Simulation summary

C7H13N3 in P-1 | r2SCAN+rVV10 | slope of Eg versus pressure 41.6 meV/GPa | calculated band gap volume deformation potential -0.45 eV | calculated direct band gap deformation potential ∂Eg,dir/∂ln V -0.79 eV | B 10.7 GPa
Rb3PrAc2S6 in C2/m | r2SCAN+rVV10 | distance between the nearest praseodymium and sulfur atoms 2.90 angstrom | distance between the nearest actinium and sulfur atoms 2.99 angstrom | distance between the nearest rubidium and sulfur atoms 3.34 angstrom
LaRu₂SiC in Cmcm, no. 63 | r2SCAN | La-site Vzz -4.81 ×10²¹ V/m² | asymmetry parameter of the electric field gradient at La 0.79 | modulus of the lanthanum nuclear quadrupole coupling e²Qq/h 24.0 MHz | frequency of the uppermost La NQR line 4.79 MHz | Ru-site Vzz -7.20 ×10²¹ V/m² | asymmetry parameter of the electric field gradient at Ru 0.52
YPt2Si2 in I4/mmm | r2SCAN | L* 76 | a* (CIELAB colour) -2 | b* value 7 | C* (CIELAB color) 7
LiGdSe₂ in R3̄m, no. 166 | r2SCAN | bulk modulus B 43 GPa
Ca₅La in P4/mmm, no. 123 | r2SCAN | optical absorption per unit volume of a small spherical particle in water between 400 and 700 nm 61 μm²/μm³ | optical absorption per unit volume of a small spherical particle in water between 700 and 1350 nm 6.3 μm²/μm³
Pt₉Cu₃B₅ in P6̄2m, no. 189 | r2SCAN | distance between the nearest platinum and boron atoms 2.20 angstrom | distance between the nearest platinum and copper atoms 2.54 angstrom
Ra₂EuTeO₆ in Fm3̄m, no. 225 | HSE06 | calculated Eg^dir 0.90 eV